Compound & Space group & Functional & Phonon contribution to the Helmholtz free energy (T = 50 K) [meV/atom] & Phonon contribution to the Helmholtz free energy (T = 100 K) [meV/atom] & Phonon contribution to the Helmholtz free energy (T = 200 K) [meV/atom] & Phonon contribution to the Helmholtz free energy (T = 298 K) [meV/atom] & Phonon contribution to the Helmholtz free energy (T = 600 K) [meV/atom] & Phonon contribution to the Helmholtz free energy (T = 1000 K) [meV/atom] \\
\hline
AgFeS2 & I-42d & r²SCAN & 34 & 29 & 8 & -23 & -160 & -401 \\
MnGaMoO6 & #102 & r²SCAN+U & 75 & 75 & 69 & 56 & -16 & -166 \\
rhombohedral lanthanum cobalt manganese oxide & - & r²SCAN+U & 59 & 57 & 46 & 28 & -66 & -248 \\
K3Gd(PO4)2 & P21/m & r²SCAN & 75 & 73 & 61 & 42 & -50 & -226 \\
P2TeSe6 & R3 & r²SCAN+rVV10 & 31 & 25 & 1 & -33 & -180 & -435 \\
NaSbCl2F4 & #84 & r²SCAN & 44 & 39 & 20 & -8 & -135 & -361 \\
YScO2S & P4mm & r²SCAN & 58 & 56 & 47 & 28 & -65 & -245 \\
Cu2ZnHfS4 & #121 & r²SCAN & 36 & 31 & 12 & -18 & -150 & -384 \\